Calculated properties

## orthorhombic HfZr2N (Immm, #71)
PBEsol results
density of states within about 0.2 eV of the Fermi level: 0.569 states/eV per atom
mean Fermi velocity: 3.762 10⁵ m/s
shear modulus (Hill average): 54.65 GPa
Young's modulus (Hill average): 145.8 GPa
Poisson's ratio (Hill average): 0.334
longitudinal speed of sound in a polycrystal: 4.978 km/s

## monoclinic Hf5Se (C2/m, #12)
r²SCAN+D3(BJ)-ATM results
density of states within about 0.2 eV of the Fermi level: 0.897 states/eV per atom

## BaCu2Al3 (P6/mmm)
r2SCAN results
density of states within about 0.2 eV of the Fermi level: 0.350 states/eV per atom
Drude plasma energy (mean over directions): 4.926 eV
Drude plasma energy (in the basal plane): 4.709 eV
Drude plasma energy (along c): 5.333 eV
resistivity times mean free path, ρλ (mean over directions): 15.48 10⁻¹⁶ Ω m²
resistivity times mean free path, ρλ (in the basal plane): 16.11 10⁻¹⁶ Ω m²

## rhombohedral RaPdI6 (R-3m, #166)
optB86b-vdW results
density of states within about 0.2 eV of the Fermi level: 0.329 states/eV per atom

## WC-type MoC, biaxially strained by -2% in the (0001) plane
r²SCAN+rVV10 results
density of states within about 0.2 eV of the Fermi level: 0.190 states/eV per atom
mean Fermi velocity: 5.839 10⁵ m/s
energy relative to the unstrained cell: 22.02 meV/atom
mean in-plane stress, positive in tension: -17.72 GPa

## L12 HfPt3 (Pm-3m, #221)
r2SCAN results
density of states within about 0.2 eV of the Fermi level: 0.054 states/eV per atom

## Au2CdSnS3Te (Cm)
r²SCAN+SOC results
density of states within about 0.2 eV of the Fermi level: 0.042 states/eV per atom

## tetragonal LaScP2 (P4/mmm, #123), fixed LaYP2 cell
HSE12s results
density of states within about 0.2 eV of the Fermi level: 0.034 states/eV per atom

## NbReS3Se (P3m1)
LDA results
density of states within about 0.2 eV of the Fermi level: 0.827 states/eV per atom
largest spin moment on one atom: 0.000 μB

## Mg2ZrN2 (P-3m1), -3% uniaxial strain along [0001], other dimensions held
rSCAN results
density of states within about 0.2 eV of the Fermi level: 0.229 states/eV per atom
energy relative to the unstrained cell: 9.222 meV/atom
uniaxial stress, positive in tension: -7.366 GPa

## tetragonal Pd2CuZn (P4mm, #99)
LDA results
density of states within about 0.2 eV of the Fermi level: 0.345 states/eV per atom
mean Fermi velocity: 7.052 10⁵ m/s

## tetragonal Cu2OSe (I-42d, #122)
r2SCAN results
density of states within about 0.2 eV of the Fermi level: 0.888 states/eV per atom

## hexagonal K3AgTe (P6_3/m, #176)
SOGGA results
remark: doubtful
density of states within about 0.2 eV of the Fermi level: 0.380 states/eV per atom

## orthorhombic CaIrPd (Imma, #74)
PBEsol+SOC results
density of states within about 0.2 eV of the Fermi level: 0.574 states/eV per atom

## cubic Ce3GaN (Pm-3m, #221)
AM05 results
density of states within about 0.2 eV of the Fermi level: 2.152 states/eV per atom
spin polarisation near the Fermi level: 32.22 %
shear modulus (Hill average): 50.29 GPa
Young's modulus (Hill average): 125.2 GPa
elastic constant C11: 176.8 GPa
elastic constant C12: 33.95 GPa

## rhombohedral ScNiF6 (R-3, #148)
optB86b-vdW results
density of states within about 0.2 eV of the Fermi level: 0.561 states/eV per atom
spin polarisation near the Fermi level: 99.98 %
largest spin moment on one atom: 0.808 μB

## hexagonal LiAgRuH6 (P-6m2, #187)
SCAN results
density of states within about 0.2 eV of the Fermi level: 0.282 states/eV per atom

## tetragonal Mg3AgZn2 (P4/mmm, #123)
vdW-DF3-opt2 results
density of states within about 0.2 eV of the Fermi level: 0.292 states/eV per atom

## rhombohedral BaPtCuZn (R3m, #160)
r²SCAN+SOC results
density of states within about 0.2 eV of the Fermi level: 0.425 states/eV per atom

## hexagonal Ru5Ni (P-6m2, #187), ε_[1-100] = +2.4%, uniaxial
PBEsol results
density of states within about 0.2 eV of the Fermi level: 0.964 states/eV per atom
energy relative to the unstrained cell: 10.29 meV/atom
uniaxial stress, positive in tension: 10.56 GPa

## tetragonal Ca2La4Sn2ON (I4/mmm, #139)
PBEsol results
density of states within about 0.2 eV of the Fermi level: 0.649 states/eV per atom

## orthorhombic ZrGe (Cmcm, #63)
SCAN results
density of states within about 0.2 eV of the Fermi level: 0.311 states/eV per atom
mean Fermi velocity: 4.617 10⁵ m/s

## La2AgAl7 (P-4m2)
HSE06 results
density of states within about 0.2 eV of the Fermi level: 0.225 states/eV per atom

## monoclinic InAl2NAs2 (Cm, #8)
HSE06 results
density of states within about 0.2 eV of the Fermi level: 0.022 states/eV per atom
shear modulus (Hill average): 48.51 GPa
Young's modulus (Hill average): 123.6 GPa
Poisson's ratio (Hill average): 0.274
Vickers hardness (empirical estimate): 7.325 GPa
longitudinal speed of sound in a polycrystal: 5.713 km/s

## Ni6BSi2 (P-62m)
r2SCAN results
density of states within about 0.2 eV of the Fermi level: 0.435 states/eV per atom

## TiNbVW (F-43m)
AM05 results
density of states within about 0.2 eV of the Fermi level: 1.634 states/eV per atom
mean Fermi velocity: 3.909 10⁵ m/s

## rhombohedral ordered In0.5Ga0.5Se (R3m, #160)
r2SCAN results
density of states within about 0.2 eV of the Fermi level: 0.124 states/eV per atom
shear modulus (Hill average): 15.60 GPa
Young's modulus (Hill average): 39.64 GPa
elastic constant C11: 75.62 GPa
elastic constant C12: 38.53 GPa
elastic constant C13: 16.90 GPa

## trigonal Ti4In2CO (P-3m1, #164)
HSE06 results
density of states within about 0.2 eV of the Fermi level: 0.367 states/eV per atom

## monoclinic Sn2S3 (C2/m, #12)
LDA results
density of states within about 0.2 eV of the Fermi level: 0.279 states/eV per atom

## CaAgCu (P4/nmm)
r²SCAN+rVV10 results
density of states within about 0.2 eV of the Fermi level: 0.411 states/eV per atom

## monoclinic Ca2NiN2 (C2/m, #12)
r2SCAN results
density of states within about 0.2 eV of the Fermi level: 0.247 states/eV per atom

## rhombohedral Cu2MoBr6 (R-3, #148), biaxially strained by +1.2% in the (0001) plane
r²SCAN+D3(BJ) results
density of states within about 0.2 eV of the Fermi level: 0.591 states/eV per atom
spin polarisation near the Fermi level: 98.76 %
largest spin moment on one atom: 1.994 μB
energy relative to the unstrained cell: 1.524 meV/atom
mean in-plane stress, positive in tension: 0.732 GPa